DFT results

r²SCAN predicts that monoclinic Rb3CaV2O8 in C2/m has a valence-band separation E_v1 − E_v2 within the VBM spin channel of 0.00 eV.